We ran r2SCAN+rVV10 on O₃-adsorbed fluorinated α-Al₂O₃(0001) slab with 5.1 terminal and 5.1 bridging F per nm² (coverage 0.73 per nm², intact) and found that its adsorbate net charge from Bader analysis is -0.03 e and its vacuum energy level shift on adsorption is -0.68 eV.
When the reaction H2O(g) → OH* + H* (dissociative adsorption; OH goes to the In adatom and H to the N rest atom) at an adatom and the nearest rest atom (bare In and bare N) on clean (2×2)-reconstructed InN(0001̄) with indium adatoms (1.30 nm² cell) is calculated with r2SCAN+rVV10 (remark: this method missed its lab check on barriers; no saddle was found), the activation energy relative to the initial point of the path is 0.00 eV.
We ran r2SCAN+rVV10 on a gain peak (mostly the O-H stretch of weakly hydrogen-bonded OH bonded to two Hf; the lower in wavenumber of 2 such) in the infrared difference spectrum (after less before, reacting groups only, field normal to the surface, 20 cm-1 line width) of the step O-H* + HfCl4 → O-HfCl3* + HCl on amorphous HfO₂ with 6.7 OH/nm² (1.2 nm² cell) (remark: not checked against measurements; one small patch, and a learned potential made the glass; the product may have lower forms) and found that its gain in integrated IR intensity per cell, taken as that of one line of matching height is 69 km/mol.
We ran HSE on a Ca–Ge defect pair (Ca_Al–Ge_Al) in AlN (charge +1, spin 1/2, about C1 symmetry, nucleus: Ca with 5 N at 2.17 to 2.90 Å, part of the defect, 2.21 Å from the atom with the most spin) (remark: the isotropic part lacks core polarization) and found that its a_iso for calcium-43 is -19.5 MHz and its anisotropic ⁴³Ca hyperfine constant b (A∥ = a + 2b) is -8.29 MHz.
When Al(C2H5)(hfac) adsorbed on Al/Cu-terminated η2-CuAl(001) (axes b < c < a) (hfac: hexafluoroacetylacetonate) is calculated with rev-vdW-DF2, the shortest Al–Cu bond length between adsorbate and surface is 2.38 angstrom, the shortest adsorbate-surface Al-Al bond length is 2.89 angstrom, the shortest O–Al bond length between adsorbate and surface is 1.90 angstrom, the shortest C–Al bond length between adsorbate and surface is 2.17 angstrom, the intra-adsorbate Al–C bond length is 1.96 angstrom and the max. C-C bond length (adsorbate) is 1.54 angstrom.
When Mg-substituted perovskite SrZrO₃ (1 Mg on Sr sites per 8 formula units) (stress-free, space group Pm, pseudocubic axes a ≤ b ≤ c) is calculated with r2SCAN+rVV10 (remark: not checked against measurements; includes local shifts around the defects), the mean Zr polar displacement along the a axis is 0.030 angstrom, the average Zr polar off-centering along b is 0.000 angstrom and the avg. Zr polar shift ∥ c is 0.064 angstrom.
When the decomposition of surface-bound HCHO to surface-bound HCO and H on Ru(0001) with 2.9 coadsorbed CH₂CHCH₂ per nm² (1.02 nm² cell) is calculated with rev-vdW-DF2 (remark: this method missed its lab check on clean surfaces' barriers), the ETS − EIS, with the adsorbed reactant as initial state is 0.15 eV and the TS energy shift, covered minus clean surface, gas-referenced is -0.08 eV.
We ran TASK on a silicon vacancy close to the Si(111)/SiO₂ interface (0.9 Å into the Si from interface 1, at a site bonded to 1 O + 3 Si) (remark: one site in one model; shallow levels aren't counted; includes a wider rearrangement of the stack; the carrier is trapped on other atoms nearby; its rebonding leaves an atom further out short of a bond; a broken-symmetry spin state) and found that its ground-state charge state in the p-type limit (EF at the Si VBM) is 0.00 e.